Simulation summary

Formula & System & Theory & Remark & Result \\
\hline
a-In–Ga–Zn–O with cation ratio In:Ga:Zn = 2:3:1 & In atom (bonded to 6 O; 2.71 Å from the defect) at interstitial H (charge +1; as a hydroxyl; nearest metals Ga at 2.6 Å, Ga at 2.6 Å, In at 2.7 Å, Zn at 2.8 Å and Ga at 2.8 Å) & HSE06 on r2SCAN geometries & such values missed their lab check, which had only other elements; a learned potential made the glass; includes a lasting rearrangement of the glass & C_Q(¹¹⁵In) 149 MHz \\
non-crystalline In$_{2}$O$_{3}$ & In atom (bonded to 6 O at 2.10 to 2.28 Å) (the higher in coupling of 2 such), melt-quench model no. 7, without defects & LAK on r2SCAN geometries & such values missed their lab check, which had only other elements; a learned potential made the glass & C_Q(¹¹⁵In) -130 MHz \\
amorphous In-Ga-O with In:Ga = 2:1 & In atom (bonded to 6 O at 2.04 to 2.25 Å), melt-quench model no. 5, without defects & r2SCAN with semicore states & such values missed their lab check, which had only other elements; a learned potential made the glass & C_Q(¹¹⁵In) 210 MHz \\
a-In–Ga–Zn–O with cation ratio In:Ga:Zn = 5:1:6 & In atom (bonded to 6 O; to 5 O without the defect; 3.78 Å from the defect) at an O vacancy with one H 2.5 Å away (charge -1; as H on metal; the missing O was bonded to 3 In; the metals nearest to the vacant site are In at 1.9 Å, In at 2.2 Å, In at 2.4 Å, In at 2.5 Å and Ga at 3.6 Å) & LAK on r2SCAN geometries & such values missed their lab check, which had only other elements; a learned potential made the glass; it may ionize in a larger cell; metals trap two of the electrons, and in HSE06 such forms are almost never as stable as charge +1; includes a lasting rearrangement of the glass & C_Q(¹¹⁵In) -123 MHz \\
amorphous In-Zn oxide (In:Zn = 5:1) & In atom (bonded to 5 O; 3.69 Å from the defect) at an O vacancy holding one H (charge +1; as H on metal; the missing O was bonded to 3 In; nearest metals In at 1.9 Å, In at 2.0 Å, In at 2.1 Å, In at 3.6 Å and In at 3.7 Å) & HSE06 on r2SCAN geometries & such values missed their lab check, which had only other elements; a learned potential made the glass & C_Q(¹¹⁵In) 247 MHz \\
amorphous In-Zn oxide (In:Zn = 1:1) & In atom (bonded to 5 O at 2.07 to 2.42 Å), defect-free, quenched sample 7 & LAK on r2SCAN geometries & such values missed their lab check, which had only other elements; a learned potential made the glass & C_Q(¹¹⁵In) -181 MHz \\
amorphous In-Zn-O with In:Zn = 1:3 & In atom (bonded to 6 O at 2.12 to 2.37 Å), melt-quench model no. 5, without defects & LAK on r2SCAN geometries & such values missed their lab check, which had only other elements; a learned potential made the glass & C_Q(¹¹⁵In) 131 MHz \\
a-In–Ga–Zn–O with cation ratio In:Ga:Zn = 2:1:2 & In atom (neighbours O at 2.00, 2.06, 2.14, 2.19 and 2.33 Å; nearest metal Zn at 2.84 Å; 2.23 Å from the defect) at an O vacancy (charge +2; the missing O was bonded to 2 In and 1 Ga; nearest metals Ga at 2.0 Å, In at 2.2 Å, In at 2.5 Å, Ga at 3.3 Å and Zn at 3.6 Å) & HSE06 on r2SCAN geometries & such values missed their lab check, which had only other elements; a learned potential made the glass; includes a lasting rearrangement of the glass & C_Q(¹¹⁵In) -377 MHz; electric field gradient asymmetry parameter 0.27 \\
amorphous In-Ga-Zn oxide (In:Ga:Zn = 4:1:1) & In atom (bonded to 5 O at 2.00 to 2.29 Å), defect-free, quenched sample 6 & r2SCAN with semicore states & such values missed their lab check, which had only other elements; a learned potential made the glass & C_Q(¹¹⁵In) -376 MHz \\
amorphous In-Ga-Zn oxide (In:Ga:Zn = 5:1:3) & In atom (bonded to 5 O; to 6 O without the defect; 2.67 Å from the defect) at interstitial H (charge -1; as a hydroxyl; nearest metals Ga at 2.3 Å, Zn at 2.4 Å, In at 2.7 Å, Zn at 2.8 Å and In at 2.9 Å) & LAK on r2SCAN geometries & such values missed their lab check, which had only other elements; a learned potential made the glass; it may ionize in a larger cell; metals trap two of the electrons, and in HSE06 such forms are almost never as stable as charge +1; includes a lasting rearrangement of the glass; the sign means little, as η is near 1 & C_Q(¹¹⁵In) -189 MHz \\
amorphous In-Ga-O with In:Ga = 3:1 & In atom (bonded to 5 O; to 6 O without the defect; 2.38 Å from the defect) at an O vacancy holding two H (charge +2; as one H on metal and a hydroxyl; the missing O was bonded to 3 In and 1 Ga; nearest metals Ga at 2.0 Å, In at 2.1 Å, In at 2.2 Å, In at 2.4 Å and In at 3.6 Å) & DFT (r2SCAN) & such values missed their lab check, which had only other elements; a learned potential made the glass & C_Q(¹¹⁵In) -102 MHz; electric field gradient asymmetry parameter 0.82 \\
a-In–Ga–Zn–O with cation ratio In:Ga:Zn = 3:2:1 & In atom (bonded to 5 O at 2.05 to 2.24 Å), melt-quench model no. 4, without defects & r2SCAN with semicore states & such values missed their lab check, which had only other elements; a learned potential made the glass & C_Q(¹¹⁵In) 290 MHz \\
amorphous In-Zn oxide (In:Zn = 2:1) & In atom (bonded to 5 O at 2.04 to 2.22 Å), defect-free, quenched sample 6 & LAK on r2SCAN geometries & such values missed their lab check, which had only other elements; a learned potential made the glass; the sign means little, as η is near 1 & C_Q(¹¹⁵In) -108 MHz \\
amorphous In-Zn-O with In:Zn = 1:5 & In atom (bonded to 4 O; to 5 O without the defect; 2.52 Å from the defect) at an O vacancy holding two H (charge +2; as one H on metal and a hydroxyl; the missing O was bonded to 2 In and 2 Zn; nearest metals Zn at 1.9 Å, Zn at 1.9 Å, In at 2.6 Å, In at 2.9 Å and Zn at 3.3 Å) & DFT (r2SCAN) & such values missed their lab check, which had only other elements; a learned potential made the glass; the sign means little, as η is near 1 & C_Q(¹¹⁵In) 260 MHz; electric field gradient asymmetry parameter 1 \\
low-density amorphous InGaZnO$_{4}$ (5.24 g/cm³) & In atom (bonded to 6 O; to 5 O without the defect; 3.41 Å from the defect) at an O vacancy with one H 2.6 Å away (charge -1; as H on metal; the missing O was bonded to 2 In and 2 Zn; the metals nearest to the vacant site are In at 1.6 Å, In at 2.0 Å, Zn at 2.2 Å, Zn at 2.3 Å and Ga at 3.4 Å) & LAK on r2SCAN geometries & such values missed their lab check, which had only other elements; a learned potential made the glass; metals trap two of the electrons, and in HSE06 such forms are almost never as stable as charge +1; the sign means little, as η is near 1 & C_Q(¹¹⁵In) -245 MHz \\
amorphous In-Ga-O with In:Ga = 1:2 & In atom (bonded to 6 O at 2.11 to 2.47 Å), melt-quench model no. 5, without defects & LAK on r2SCAN geometries & such values missed their lab check, which had only other elements; a learned potential made the glass & C_Q(¹¹⁵In) 278 MHz \\